Calculated properties

We ran DFT-PBEsol on ScYLa2O6 [P-6m2] (-1% [0001] uniaxial strain) and found that its ΔE vs. the undeformed cell is 1.971 meV/atom and its applied uniaxial stress (σ > 0 for tension) is -3.151 GPa.